| Compound | System | Method | Remark | C_Q(¹⁷O) [MHz] |
|---|---|---|---|---|
| amorphous InGaZnO4 of low density (4.75 g/cm³) | O atom (bonded to 2 In and 1 Ga at 1.84 to 2.15 Å), defect-free, quenched sample 2 | HSE06 on r2SCAN geometries | such values missed their lab check; a learned potential made the glass | 6.03 |